DFT results

| compound | symmetry | case | method | total magnetic moment per atom [Bohr magnetons per atom] |
|---|---|---|---|---|
| CoMnPd₃Pt₃ | P4̄m2 | -3.6% strain along [001], no Poisson relaxation | DFT (PBE) | 0.9 |
| Fe2CoPd | P4/mmm | - | WC | 1.8 |
| Pb₂Te₅V₂ | P3̄m1 | - | r²SCAN+rVV10 | 0.5 |
| CrSSe | P3m1 | +0.5% equibiaxial strain in (0001) | rev-vdW-DF2 | 0.7 |